Simulation summary

We ran DFT-LDA on WGeSi (space group I4mm) and found that its electronic density of states near the Fermi level (within about 0.4 eV) is 0.188 states/eV per atom.

When the (010) face of alpha′-Ga2S3 (space group Cc, #9) (6.6 Å film) is calculated with GGA-PBE, the electron affinity χ is 4.14 eV.